Compound  Symmetry  Case  Functional  Result
Sr2Ge3O8  C2/m  C on O's site, site 4i at 0.09 0 0.4, in the growth that favours it most  r²SCAN with HSE06 band edges  energy of formation for net charge +4 with the electron chemical potential at the VBM -5.59 eV; energy of formation for net charge +3 with the electron chemical potential at the VBM -2.63 eV; energy of formation for net charge +2 with the electron chemical potential at the VBM -0.29 eV; energy of formation for net charge +1 with the electron chemical potential at the VBM 2.41 eV; energy of formation for net charge -1 with the electron chemical potential at the VBM 7.85 eV; energy of formation for net charge -2 with the electron chemical potential at the VBM 11.75 eV
ScInS2  R-3m, no. 166  nitrogen-for-sulfur substitution, under the most favorable growth conditions for the defect  r²SCAN with HSE06 band edges  energy of formation for net charge 0 with the electron chemical potential at the VBM 0.99 eV; energy of formation for net charge -1 with the electron chemical potential at the VBM 0.99 eV